Computed values

According to HSEsol, Sc4AuCu2Ga (space group R-3m) has a volume of 17.8 Å³ per atom.

According to DFT-r2SCAN, PdSi₃P₄ (space group #121) has a volume of 18.2 Å³ per atom.